When F12Hg3NaRb4 (space group Im-3m) is calculated with r2SCAN meta-GGA, the stiffness coefficient c11 is 77.5 GPa, the stiffness coefficient c12 is 32.7 GPa and the stiffness coefficient c44 is 12.4 GPa. When La3Si4Zn4 (space group Immm) is calculated with r2SCAN meta-GGA, the stiffness coefficient c11 is 175 GPa, the stiffness coefficient c12 is 47.3 GPa, the stiffness coefficient c13 is 48.3 GPa, the stiffness coefficient c22 is 128 GPa, the stiffness coefficient c23 is 60.4 GPa and the stiffness coefficient c33 is 165 GPa. We ran r2SCAN+rVV10 on BaSrTeSe (space group R3m) and found that its stiffness coefficient c11 is 66.7 GPa, its stiffness coefficient c12 is 20.2 GPa, its stiffness coefficient c13 is 27.8 GPa, its stiffness coefficient c33 is 60.7 GPa, its stiffness coefficient c44 is 32.1 GPa and its stiffness coefficient c14 is 10.8 GPa. We ran r2SCAN meta-GGA on Zr2Pd3Pt4 (space group C2/m) and found that its stiffness coefficient c11 is 312 GPa, its stiffness coefficient c12 is 179 GPa, its stiffness coefficient c13 is 151 GPa, its stiffness coefficient c22 is 277 GPa, its stiffness coefficient c23 is 171 GPa and its stiffness coefficient c33 is 317 GPa. When CoNb2Zn3 (space group P63/mmc) is calculated with r2SCAN meta-GGA, the stiffness coefficient c11 is 288 GPa, the stiffness coefficient c12 is 107 GPa, the stiffness coefficient c13 is 99.7 GPa, the stiffness coefficient c33 is 280 GPa and the stiffness coefficient c44 is 95.0 GPa. We ran r2SCAN meta-GGA on Co4Ni (space group I4/m) and found that its stiffness coefficient c16 is -63.2 GPa. We ran r2SCAN meta-GGA on AgBaF7Zn (space group P21/c) and found that its stiffness coefficient c46 is -6.5 GPa. We ran r2SCAN+U on Ge2O6V (space group P21/c) and found that its stiffness coefficient c44 is 61.2 GPa, its stiffness coefficient c55 is 51.2 GPa, its stiffness coefficient c66 is 56.3 GPa, its stiffness coefficient c15 is 10.2 GPa, its stiffness coefficient c25 is -0.8 GPa and its stiffness coefficient c35 is 1.3 GPa. We ran r2SCAN meta-GGA on Rh7Sn3 (space group C2/m) and found that its stiffness coefficient c46 is 5.2 GPa. When A15 AuZr3 is calculated with r2SCAN meta-GGA, the stiffness coefficient c11 is 232 GPa, the stiffness coefficient c12 is 70.7 GPa and the stiffness coefficient c44 is 43.2 GPa. When O4VW (space group Cmmm) is calculated with r2SCAN+U, the stiffness coefficient c44 is 113 GPa, the stiffness coefficient c55 is 40.3 GPa and the stiffness coefficient c66 is 48.8 GPa. We ran r2SCAN meta-GGA on GaIr4Y4 (space group C2/m) and found that its stiffness coefficient c46 is 1.5 GPa. When Al12Mg16Sr (space group I-43m) is calculated with r2SCAN meta-GGA, the stiffness coefficient c11 is 99.6 GPa, the stiffness coefficient c12 is 29.8 GPa and the stiffness coefficient c44 is 22.1 GPa. When Co2Ga3Sc2 (space group C2/m) is calculated with r2SCAN meta-GGA, the stiffness coefficient c44 is 98.3 GPa, the stiffness coefficient c55 is 67.5 GPa, the stiffness coefficient c66 is 41.4 GPa, the stiffness coefficient c15 is 3.4 GPa, the stiffness coefficient c25 is -2.2 GPa and the stiffness coefficient c35 is 27.4 GPa. We ran r2SCAN meta-GGA on ZnH2C4O4 (space group C2/c) and found that its stiffness coefficient c11 is 88.3 GPa, its stiffness coefficient c12 is 23.0 GPa, its stiffness coefficient c13 is 23.6 GPa, its stiffness coefficient c22 is 16.7 GPa, its stiffness coefficient c23 is 3.0 GPa and its stiffness coefficient c33 is 20.9 GPa. When AlAuCe (space group Pnma) is calculated with r2SCAN meta-GGA, the stiffness coefficient c11 is 129 GPa, the stiffness coefficient c12 is 44.0 GPa, the stiffness coefficient c13 is 63.5 GPa, the stiffness coefficient c22 is 132 GPa, the stiffness coefficient c23 is 61.6 GPa and the stiffness coefficient c33 is 91.9 GPa. We ran r2SCAN meta-GGA on CoSb2Ti4 (space group I4/mcm) and found that its stiffness coefficient c11 is 175 GPa, its stiffness coefficient c12 is 40.9 GPa, its stiffness coefficient c13 is 54.3 GPa, its stiffness coefficient c33 is 214 GPa, its stiffness coefficient c44 is 58.7 GPa and its stiffness coefficient c66 is 66.8 GPa. When Ga2GeIr (space group Cmcm) is calculated with r2SCAN meta-GGA, the stiffness coefficient c11 is 137 GPa, the stiffness coefficient c12 is 123 GPa, the stiffness coefficient c13 is 104 GPa, the stiffness coefficient c22 is 314 GPa, the stiffness coefficient c23 is 82.6 GPa and the stiffness coefficient c33 is 161 GPa. When O5OsSr2 (space group Pnma) is calculated with r2SCAN meta-GGA, the stiffness coefficient c11 is 144 GPa, the stiffness coefficient c12 is 63.2 GPa, the stiffness coefficient c13 is 49.5 GPa, the stiffness coefficient c22 is 210 GPa, the stiffness coefficient c23 is 73.5 GPa and the stiffness coefficient c33 is 193 GPa. We ran r2SCAN meta-GGA on C2NbTi2 (space group C2/c) and found that its stiffness coefficient c44 is 113 GPa, its stiffness coefficient c55 is 178 GPa, its stiffness coefficient c66 is 97.7 GPa, its stiffness coefficient c15 is -28.0 GPa, its stiffness coefficient c25 is 1.0 GPa and its stiffness coefficient c35 is 0.8 GPa. When C3Ca3Se (space group P1) is calculated with r2SCAN meta-GGA, the stiffness coefficient c44 is 64.8 GPa, the stiffness coefficient c55 is 28.1 GPa, the stiffness coefficient c66 is 7.6 GPa, the stiffness coefficient c14 is 0.4 GPa, the stiffness coefficient c15 is -9.7 GPa and the stiffness coefficient c16 is -10.8 GPa. We ran r2SCAN+rVV10 on Ca5Sb4Sr (space group C2/m) and found that its stiffness coefficient c46 is -2.4 GPa. When Co4FeNi4 (space group I4/mmm) is calculated with r2SCAN meta-GGA, the stiffness coefficient c11 is 384 GPa, the stiffness coefficient c12 is 91.9 GPa, the stiffness coefficient c13 is 183 GPa, the stiffness coefficient c33 is 266 GPa, the stiffness coefficient c44 is 138 GPa and the stiffness coefficient c66 is 31.8 GPa. We ran r2SCAN meta-GGA on graţianite (Bi2MnS4) and found that its stiffness coefficient c11 is 67.9 GPa, its stiffness coefficient c12 is 26.0 GPa, its stiffness coefficient c13 is 19.4 GPa, its stiffness coefficient c22 is 93.3 GPa, its stiffness coefficient c23 is 17.3 GPa and its stiffness coefficient c33 is 39.3 GPa.